At the PET-OMAD-S (machine-learned potential) level, CsRbF2 in P4/mmm shows a speed of sound (shear waves, polycrystal) of 1.702 km s⁻¹ and a Debye temperature from elastic wave velocities of 195.1 K.
At the DFT-PBEsol level, wurtzite ZnS (uniaxial [0001] strain of -1%) shows a speed of sound (shear waves, polycrystal) of 2.816 km s⁻¹ and a Debye temperature from elastic wave velocities of 351.2 K. Measurements on unstrained ZnS (phase not stated) find a Debye temperature of 306 K (298 K, from elastic constants, from room-temperature elastic constants). Measurements on unstrained ZnS (sphalerite, F-43m) find a transverse speed of sound of 2.56 km/s.
According to PET-OMAD-S (machine-learned potential), L12 AgPd3 has a speed of sound (shear waves, polycrystal) of 1.900 km s⁻¹ and a Debye temperature from elastic wave velocities of 258.9 K.
At the DFT-PBE level, Sn3PbTe4 in Pm-3m shows a speed of sound (shear waves, polycrystal) of 2.000 km s⁻¹ and a Debye temperature from elastic wave velocities of 204.8 K.
According to DFT-PBEsol, the indium gallium nitride InGaN2 in R3m (uniaxial [0001] strain of +0.5%) has a speed of sound (shear waves, polycrystal) of 3.266 km s⁻¹ and a Debye temperature from elastic wave velocities of 457.4 K.
According to DFT-PBEsol, ZrAl in P4/mmm has a speed of sound (shear waves, polycrystal) of 3.354 km s⁻¹ and a Debye temperature from elastic wave velocities of 418.3 K.
According to PET-OMAD-S (machine-learned potential), the Ir-Rh-Al compound IrRhAl2 in P4/mmm has a speed of sound (shear waves, polycrystal) of 3.131 km s⁻¹ and a Debye temperature from elastic wave velocities of 439.1 K.
At the DFT-PBEsol level, AlB2N2P in I-4m2 (-2.4% biaxial strain in the (001) plane) shows a speed of sound (shear waves, polycrystal) of 7.200 km s⁻¹ and a Debye temperature from elastic wave velocities of 1139 K.
At the DFT-PBEsol level, In2AlP2As in I-4m2 shows a speed of sound (shear waves, polycrystal) of 2.743 km s⁻¹ and a Debye temperature from elastic wave velocities of 313.9 K.
At the DFT-PBEsol level, the gallium aluminum nitride Ga2AlN3 in I-4m2 (biaxial ε∥ = -1%, (001) plane) shows a speed of sound (shear waves, polycrystal) of 4.558 km s⁻¹ and a Debye temperature from elastic wave velocities of 679.6 K.
At the DFT-PBEsol level, the gallium aluminum phosphide GaAlP2 in P3m1 (uniaxial [0001] strain of -1%) shows a speed of sound (shear waves, polycrystal) of 3.818 km s⁻¹ and a Debye temperature from elastic wave velocities of 464.7 K.
According to DFT-PBEsol, Cd3HgSe4 in P-43m has a speed of sound (shear waves, polycrystal) of 1.532 km s⁻¹ and a Debye temperature from elastic wave velocities of 168.6 K.
According to DFT-PBEsol, the K-Na compound KNa in Pm-3m has a speed of sound (shear waves, polycrystal) of 1.522 km s⁻¹ and a Debye temperature from elastic wave velocities of 135.8 K.
According to DFT-PBEsol, BaAlSiH in P3m1 (uniaxial [0001] strain of -1.6%) has a speed of sound (shear waves, polycrystal) of 3.266 km s⁻¹ and a Debye temperature from elastic wave velocities of 394.3 K.
At the DFT-PBEsol level, the magnesium zinc oxide MgZnO2 in Cm shows a speed of sound (shear waves, polycrystal) of 3.155 km s⁻¹ and a Debye temperature from elastic wave velocities of 463.6 K.
According to PET-OMAD-S (machine-learned potential), the Nb-W compound NbW in Pm-3m has a speed of sound (shear waves, polycrystal) of 2.125 km s⁻¹ and a Debye temperature from elastic wave velocities of 279.9 K.